Simulation summary

TPSS run on tetragonal SrCdW2O8 (I-4) finished: V/N = 14 Å^3/atom
DFT (r2SCAN) run on monoclinic Ir2Ga5 (C2/c), uniaxial strain ∥ [010]: -1% finished: V/N = 16 Å^3/atom